compound & case & theory & remark & (0/-1) charge transition level above the a-Si$_{3}$N$_{4}$ VBM [eV] \\
\hline
an O vacancy near the interface of SiO2 on Si3N4 & 4.1 Å into the amorphous SiO2 from interface 2, at a site bonded to 2 Si & DFT-r2SCAN & one site in one model; a metastable level in HSE06; not converged with the cell's size; the same calculation in HSE06 missed its lab check & 1.15 \\